formula; symmetry; method; remark; bulk modulus K [GPa]
orthorhombic Ga3Y2Sb5 (gallium yttrium antimonide); Imm2; PET-MAD-S 1.6 (machine-learned potential); doubtful: it relaxed to a cell whose proportions differ from the given one's by over 8%; 39